- trigonal TaNbCSe₂ (space group P3m1): rev-vdW-DF2 (remark: without LO-TO splitting) highest zone-center phonon 578 cm⁻¹
- tetragonal SnGe₂SiTe₈ (space group P-4): r²SCAN (remark: doubtful: it relaxed to a cell whose proportions differ from the given one's by over 8%) electron effective mass 0.55 electron masses